Computed values

crystal	system	method	remark	result
amorphous InGaZnO4 with a low mass density of 5.24 g cm⁻³	O atom (neighbours Zn at 1.90 Å (which has 4 O), Zn at 2.02 Å (4 O), In at 2.21 Å (5 O), In at 2.56 Å (6 O)), defect-free, quenched sample 7, rearranged to a lower form, 1 eV broadening, energy scale calibrated to ZnO's measured peak	r²SCAN with a full core hole	not checked against measurements; a learned potential made the glass	O K-edge σ_abs at peak 1 of 2 1.07 Mb; O K-edge XAS intensity at the top of peak 2 of 2 (as a cross section) 0.78 Mb
amorphous In-Ga oxide (In:Ga = 2:1)	O atom (of a hydroxyl; neighbours Ga at 1.89 Å (which has 4 O), In at 2.33 Å (6 O), In at 2.35 Å (6 O); H at 1.003 Å; 1.0 Å from the defect) at interstitial H (charge +1; as a hydroxyl; nearest metals Ga at 2.3 Å, In at 2.4 Å, Ga at 2.6 Å, In at 3.0 Å and In at 3.4 Å), 1 eV broadening, energy scale calibrated to ZnO's measured peak	LAK with a full core hole on r²SCAN geometries	not checked against measurements; a learned potential made the glass	O K-edge σ_abs at peak 1 of 4 1.04 Mb; O K-edge XAS intensity at the top of peak 2 of 4 (as a cross section) 1.13 Mb; O K-edge NEXAFS cross section at the 3rd of 4 maxima 0.89 Mb; peak absorption cross section σ_peak at the oxygen K edge (4th peak out of 4) 0.46 Mb